First-principles data

Calculations on a Zn atom (bonded to 4 O; 3.72 Å from the defect) at an O vacancy holding two H (charge 0; as two H on metals; the missing O was bonded to 2 Ga and 1 Zn; nearest metals Ga at 1.8 Å, Ga at 2.1 Å, Zn at 2.1 Å, Ga at 3.5 Å and Zn at 3.7 Å) in amorphous GaZnO_x (Ga/Zn = 1/1) with HSE06 on r2SCAN geometries (remark: such values missed their lab check; a learned potential made the glass) yield a quadrupole coupling C_Q of ⁶⁷Zn of 26.2 MHz.
Calculations on a Zn atom (bonded to 4 O; 3.39 Å from the defect) at an O vacancy (charge 0; the missing O was bonded to 2 Ga and 1 Zn; nearest metals Ga at 1.5 Å, Ga at 1.5 Å, Zn at 2.1 Å, Zn at 3.0 Å and Zn at 3.4 Å) in amorphous GaZnO_x (Ga/Zn = 1/5) with DFT-r2SCAN (remark: such values missed their lab check; a learned potential made the glass; the sign means little, as η is near 1) yield a quadrupole coupling C_Q of ⁶⁷Zn of 17.6 MHz and a field-gradient asymmetry η of 0.94.
Calculations on a Zn atom (bonded to 4 O; to 5 O without the defect; 2.27 Å from the defect) at an O vacancy (charge 0; the missing O was bonded to 2 Ga and 2 Zn; nearest metals Zn at 1.5 Å, Ga at 1.5 Å, Zn at 2.3 Å, Ga at 2.3 Å and Ga at 3.5 Å) in amorphous oxide with a metal composition of In:Ga:Zn = 1:3:2 with HSE06 on r2SCAN geometries (remark: such values missed their lab check; a learned potential made the glass; the sign means little, as η is near 1) yield a quadrupole coupling C_Q of ⁶⁷Zn of -17.4 MHz.
With HSE06 on r2SCAN geometries, we obtain for a Zn atom (bonded to 4 O; 3.37 Å from the defect) at interstitial H (charge -1; as a hydroxyl; nearest metals Zn at 2.5 Å, Zn at 2.5 Å, Zn at 2.5 Å, Zn at 2.8 Å and Ga at 3.2 Å) in amorphous In-Ga-Zn oxide (In:Ga:Zn = 1:1:4) (remark: such values missed their lab check; a learned potential made the glass; it may ionize in a larger cell; metals trap two of the electrons, and in HSE06 such forms are almost never as stable as charge +1; the sign means little, as η is near 1) a quadrupole coupling C_Q of ⁶⁷Zn of -22.5 MHz.
Calculations on a Zn atom (bonded to 4 O; to 5 O without the defect; 3.30 Å from the defect) at an O vacancy (charge 0; the missing O was bonded to 1 In and 2 Zn; nearest metals Zn at 1.2 Å, In at 1.8 Å, Zn at 2.5 Å, Zn at 3.3 Å and Zn at 3.3 Å) in amorphous In-Ga-Zn oxide (In:Ga:Zn = 2:1:3) with HSE06 on r2SCAN geometries (remark: such values missed their lab check; a learned potential made the glass) yield a quadrupole coupling C_Q of ⁶⁷Zn of 14.9 MHz.
With DFT-r2SCAN, we obtain for a Zn atom (bonded to 5 O; 3.78 Å from the defect) at interstitial H (charge +1; as a hydroxyl; nearest metals Zn at 2.3 Å, Zn at 2.4 Å, In at 2.7 Å, Zn at 2.9 Å and In at 2.9 Å) in amorphous In-Zn oxide (In:Zn = 2:1) (remark: such values missed their lab check; a learned potential made the glass) a quadrupole coupling C_Q of ⁶⁷Zn of -18.5 MHz and a field-gradient asymmetry η of 0.80.
With HSE06 on r2SCAN geometries, we obtain for a Zn atom (neighbours O at 1.96, 2.04, 2.08, 2.22 and 2.26 Å; nearest metal In at 2.99 Å; 1.74 Å from the defect) at an O vacancy (charge +2; the missing O was bonded to 2 In and 1 Zn; nearest metals Zn at 1.7 Å, In at 2.5 Å, In at 2.6 Å, In at 3.4 Å and In at 3.5 Å) in amorphous In-Ga-Zn oxide (In:Ga:Zn = 10:1:1) (remark: such values missed their lab check; a learned potential made the glass) a quadrupole coupling C_Q of ⁶⁷Zn of 22.2 MHz and a field-gradient asymmetry η of 0.77.
Calculations on a Zn atom (bonded to 4 O; 3.98 Å from the defect) at an O vacancy holding one H (charge +1; as H on metal; the missing O was bonded to 2 In and 1 Ga; nearest metals In at 2.0 Å, Ga at 2.0 Å, In at 2.1 Å, Ga at 3.2 Å and Zn at 3.6 Å) in amorphous oxide with a metal composition of In:Ga:Zn = 2:1:2 with HSE06 on r2SCAN geometries (remark: such values missed their lab check; a learned potential made the glass; includes a lasting rearrangement of the glass) yield a quadrupole coupling C_Q of ⁶⁷Zn of 28.7 MHz.